Within rev-vdW-DF2, the elementary step CH3NC(CH3)(O)NCH3* → Me-amd* + O* on Ni(111) (Me-amd = N,N'-dimethylacetamidinate) (Me-amd: N,N'-dimethylacetamidinate) is found to have a C-O distance in the transition state (breaking bond) of 1.66 Å, a magnitude of the transition state's imaginary frequency (rigid slab) of 352 cm-1, a net Bader charge on the adsorbate in the transition state of -1.20 e and a zero-point correction to the forward barrier of -0.04 eV.

interstitial H in amorphous In-Ga-Zn oxide (In:Ga:Zn = 2:1:2) was studied in r2SCAN meta-GGA (remark: a learned potential made the glass; not checked against measurements; the RPA puts such levels lower in energy), where its standard deviation over samples of the transition level (+1/-1, between each charge's most stable site, counting only the hydride at -1) equals 0.05 eV.

Within harmonic transition-state theory on RPBE//rev-vdW-DF2, the reaction CHNH* → HCN* + H* on Al/Ni-terminated NiAl(110) is found to have a log10 of the forward rate constant in s⁻¹ (200 °C) of -0.3, a log10 of the forward rate constant in s⁻¹ (300 °C) of 2.1, a log10 of the forward rate constant in s⁻¹ (400 °C) of 3.8 and a log10 of the backward rate constant in s⁻¹ (300 °C, per site at unit coverages) of 3.0.

W_Si in sinoite (disilicon dinitride oxide) was studied in r2SCAN with HSE06 band edges (remark: spin-orbit coupling matters here, and is left out; less sure for a partly filled d or f shell; the host's gap may be too narrow), where its transition level above valence band (-1/-2) equals 5.02 eV and its transition level below conduction band (-1/-2) equals 1.60 eV.

The reaction [C6H6N]* + W(CO)6 → [C6H6N]W(CO)5* + CO at a full inhibitor layer of aniline (bound by aniline + OH* → C6H6N* + H2O; 4.5 per nm²), less one molecule per cell, on OH-terminated amorphous Al2O3 (7.2 OH nm⁻²) (1.11 nm² supercell) was studied in r2SCAN+rVV10 (remark: not checked against measurements; one patch of a glass that a learned potential made; the slab has a lower form), where its transition-state energy (relative to the separated reactants) equals 1.35 eV, its activation barrier (from the adsorbed state) equals 1.83 eV, its reaction energy (from the separated reactants to the adsorbed products) equals 0.57 eV and its reaction energy (from the separated reactants to the separated products) equals 0.58 eV.

SnCl4 + SiF2 → Sn(SiClF2)Cl3 (insertion, gas phase) was studied in ωB97M-V//ωB97X-D3(BJ), where its Eckart tunneling factor at the highest transition state (100 °C) equals 1, its Eckart tunneling factor at the highest transition state (200 °C) equals 1, its Eckart tunneling factor at the highest transition state (300 °C) equals 1 and its Eckart tunneling factor at the highest transition state (400 °C) equals 1.

the oxidative addition [Rh(Me-amd)(CO)2] + HCl → [RhH(Me-amd)Cl(CO)2] in the gas phase (Me-amd: N,N'-dimethylacetamidinate) was studied in r2SCAN-D4//ωB97X-D3(BJ) (remark: the same calculation in ωB97M-V missed its lab check on activation energies), where its activation enthalpy at 298 K (from separated reactants, singlet path) equals 38.8 kJ/mol.

the reaction Ta(CO)4* → Ta(CO)3* + CO* on Al-terminated Al3Ta(110) was studied in optB88-vdW//rev-vdW-DF2 (remark: this method puts whole depositions too far uphill), where its reaction energy (each species adsorbed separately) equals 0.18 eV.

Within r2SCAN+rVV10, Hf(MeCp)2Me(OMe) adsorbed on bare α-MoO3(010) (adsorbed as the whole molecule, 0.77 per square nanometre) (remark: not checked against measurements; electrons probably enter the slab's conduction band, so it's sensitive to the cell and method; at best metastable, as a reacted form is lower in r2SCAN+rVV10) is found to have an adsorption energy (negative if bound) of -0.92 eV.

The 99 O atoms in a-InGaZnO (In:Ga:Zn = 2:1:1) (melt-quench model no. 2, without defects) was studied in r2SCAN meta-GGA (remark: not checked against measurements; a learned potential made the glass), where its standard deviation over atoms of the initial-state O 1s shift equals 0.35 eV, its lowest initial-state O 1s binding-energy shift (relative to their mean) equals -0.84 eV and its highest initial-state O 1s binding-energy shift (relative to their mean) equals 1.22 eV.

Within DD-PBE0, hydrogen interstitial (H_i) in a-In-Ga-Zn-O with In:Ga:Zn = 10:1:1 (N = 177 atoms, sample 5) (remark: a learned potential made the glass; the activation energy is too high, to judge by measurements) is found to have a long-range migration barrier from the deepest site (charge +1) of 1.51 eV.

Within HSE06 on r2SCAN geometries, a Zn atom (neighbours O at 1.90, 2.00, 2.01, 2.10 and 2.49 Å; nearest metal Zn at 2.77 Å; 4.0 Å from the defect) at an O vacancy (charge +1; the missing O was bonded to 2 Ga and 1 Zn; nearest metals Ga at 1.6 Å, Zn at 1.8 Å, Ga at 2.0 Å, Ga at 3.3 Å and Ga at 3.4 Å) in amorphous In-Ga-Zn oxide (In:Ga:Zn = 1:1:4) (remark: a learned potential made the glass; it may ionize in a larger cell; this form is never the stable one in HSE06) is found to have a net s spin on the atom (in its PAW sphere) of 0.005 electrons, a net p spin on the atom (in its PAW sphere) of 0.004 electrons and a net d spin on the atom (in its PAW sphere) of 0.000 electrons.

Within PBE0-D3(BJ), the gas-phase reaction SiH2I2 → SiI2 + H2 (remark: the same calculation in ωB97M-V missed its lab check) is found to have an activation enthalpy at 298 K (one step) of 250.0 kJ/mol and an activation entropy at 298 K and 1 bar (one step) of 7 J/(mol K).

The solute Cu on the (111) surface of Pt in Fm-3m (unreconstructed, with the B step (close-packed, with a triangular microfacet), on the vicinal (332) surface with terraces 12.8 Å wide, one Cu per 8.3 Å of step, with Cu in place of a step-edge Pt atom) was studied in DFT (PBEsol), where its height above the unrelaxed step edge equals -0.16 Å, its offset from the unrelaxed step edge towards the lower terrace equals -0.24 Å and its shortest Cu-Pt distance equals 2.53 Å.

Within rev-vdW-DF2 on r2SCAN+rVV10 geometries, one Mo atom on free-standing pristine monolayer h-BN, at 6% biaxial tension (remark: not checked against measurements; assumes that the spin changes freely) is found to have a barrier to pass through the sheet from where it lands of 2.66 eV.

the aqueous equilibrium [In(NH3)(H2O)5]³⁺ + NH3 ⇌ [In(NH3)2(H2O)4]³⁺ + H2O was studied in r2SCAN-D4/SMD//B3LYP-D4 with 12 explicit outer waters (remark: the same calculation in ωB97M-V/SMD missed its lab check; the method's mean absolute error on like measurements is 1.9 log units), where its log10 of the binding constant at 25 °C equals 2.0.

A C atom (in C9H15Pt; bonded to 3 C and Pt) of the adsorbed product of the step Pt(MeCp)Me3 → C9H15Pt* + H* (Pt(MeCp)Me3 dissociates at a C-H bond of the ring's methyl) on bare Ru(0001) (coverage 0.99 per nm²) was studied in RPBE ΔSCF on r2SCAN+rVV10 geometries (remark: not checked against measurements; the product may have lower forms), where its core-level C 1s binding-energy shift (relative to C bonded to 3 C and Pt in gaseous Pt(MeCp)Me3, after adding the adsorbate-free surface's work function) equals -0.20 eV.

polar o-ZrO2 with 3.12% of the cations replaced by Ti (zero external stress, random alloy modelled by one Zr31TiO64 SQS) was studied in r2SCAN+rVV10, where its density equals 5.996 g/cm³ and its effective polar phonon frequency equals 300 cm-1.

MoOCl4 on unpassivated, bare Cu(111) (adsorbed as the whole molecule, 1.14 per square nanometre) was studied in r2SCAN+rVV10 (remark: at best metastable, as a reacted form is lower in r2SCAN+rVV10), where its net Bader charge on the adsorbate equals -1.03 e and its work function change on adsorption equals 0.33 eV.

Within one-shot HSE06 on r2SCAN+rVV10 orbitals and geometries, a free-standing SnO2(101) thin film (rutile, P42/mnm, 4 cation layers) (pristine surface) (remark: not checked against measurements) is found to have a surface energy (mean of both faces) of 1.63 J/m2 and an energy relative to the bulk rutile (P42/mnm) phase of 693.2 meV per cation.

Mn interstitial migration in argutite (germanium oxide) (path: the lowest for long-range travel along one line, charge +3) was studied in r2SCAN meta-GGA (remark: not checked against measurements), where its migration barrier equals 0.66 eV and its migration volume (positive if pressure raises the barrier) equals 1.3 Å³.

Within transition-state theory on HSE06-D3(BJ)//r2SCAN+rVV10, MoO2Cl2 adsorbed on a full inhibitor layer of acetylacetone (enol) (bound by Hacac + NH2* → C5H7O2* + NH3; 3.4 per nm²) on amorphous Si3N4 with 4.3 NH2 and 4.3 NH per nm² (1.16 nm² cell, gas at 10 Pa) (remark: not checked against measurements; one patch of a glass that a learned potential made; the slab has a lower form; with estimated vibrations) is found to have a log10 of the equilibrium fractional coverage by the intact molecule, ignoring reactions (400 °C) of -6.7.

Within r2SCAN meta-GGA, a Ga atom (bonded to 4 O and 1 H; to 4 O without the defect; 1.68 Å from the defect) at interstitial H (charge -1; as H on metal; nearest metals Zn at 1.7 Å, Ga at 1.7 Å, Ga at 3.1 Å, In at 3.4 Å and In at 3.4 Å) in InGaZnO4 (amorphous) (remark: not checked against measurements; a learned potential made the glass; usually not the lowest form at this charge; includes a lasting rearrangement of the glass; without the cell's charged background, about 0.2 eV higher per unit of positive charge; with the core hole its sign may differ) is found to have an initial-state Ga 1s binding-energy shift (relative to its element's mean in the defect-free film) of 0.14 eV and an initial-state Ga 1s binding-energy shift (relative to the same atom without the defect) of -0.34 eV.

Within rev-vdW-DF2, the Mo(CO)_ads → Mo_ads + CO_ads step on Si-terminated MoSi2(112) with the tetragonal structure is found to have a Mo-C distance in the transition state (breaking bond) of 2.63 Å, a magnitude of the transition state's imaginary frequency (rigid slab) of 28 cm-1, a net Bader charge on the adsorbate in the transition state of -0.43 e and a zero-point correction to the forward barrier of -0.02 eV.

the gas-phase ion-pair formation e⁻ + ZrF4(NHMe2) → ZrF4⁻ + HNMe2⁺ + e⁻ was studied in r2SCAN-D4//ωB97X-D3(BJ) (remark: not checked against measurements), where its thermochemical threshold energy at 0 K equals 8.48 eV.

the gas-phase ion-pair formation e⁻ + SiCl3(NEtMe) → SiCl2(NEtMe)⁺ + Cl⁻ + e⁻ was studied in r2SCAN-D4//ωB97X-D3(BJ) (remark: not checked against measurements), where its thermochemical threshold energy at 0 K equals 7.70 eV.

the gas-phase electron-impact dissociative ionization e + GaH2F → GaHF⁺ + H + 2e was studied in r2SCAN-D4//ωB97X-D3(BJ) (remark: not checked against measurements), where its thermochemical threshold energy at 0 K equals 11.29 eV.

the gas-phase reaction AsH2(tBu) → AsH + isobutane was studied in r2SCAN-D4//PBE0-D3(BJ) (remark: not checked against measurements), where its reaction enthalpy at 298 K equals 125.3 kJ/mol.

The N_C-O_C associate in 4H-silicon carbide (4H polytype, charge 0, spin 1/2, on the hexagonal site of C and the quasi-cubic site of C, about Cs symmetry, nucleus: O with 2 Si at 1.66 Å, part of the defect, 2.4 Å from the atom with the most spin) was studied in r2SCAN on HSE06 geometries (remark: this charge is never the stable one; in a test radical the isotropic part was over 25% off the all-electron value), where its isotropic ¹⁷O hyperfine coupling a equals -62.5 MHz and its axial ¹⁷O hyperfine coupling b (A∥ = a + 2b) equals -12.3 MHz.

wurtzite Al0.75Sc0.25N with Zn on 8.33% of the cation sites and Hf on 8.33% of the cation sites (stress-free, one quasi-random Al28Sc12Hf4Zn4N48 cell) was studied in DFT (PBEsol) (remark: not checked against measurements), where its lattice constant a equals 3.289 Å and its lattice constant c equals 4.995 Å.

an Ag adatom on a free-standing 1H-MoS2 monolayer with a single top-side S vacancy, biaxially stretched by 2% (transition state for permeation through the layer) was studied in r2SCAN+rVV10, where its height above the sheet's mid-plane equals -1.69 Å, its Bader charge of Ag equals 0.29 e, its Hirshfeld moment of Ag equals 0.01 μB, its net spin moment equals 1 μB, its shortest Ag-S distance equals 2.26 Å and its shortest Ag-Mo distance equals 2.67 Å.

Tricarbonyl(trimethylenemethane)ruthenium adsorbed on a full inhibitor layer of trimethoxy(phenyl)silane (bound by SiPh(OMe)3 + H* → SiC8H11O2* + CH4O; 2.1 per nm²) on amorphous SiO2 with 4.1 OH per nm² (1.45 nm² cell, gas at 10 Pa) was studied in transition-state theory on ωB97M-V//r2SCAN+rVV10 (remark: not checked against measurements; one patch of a glass that a learned potential made; the slab has a lower form; with estimated vibrations), where its log10 of the equilibrium fractional coverage by the intact molecule, ignoring reactions (250 °C) equals -7.4.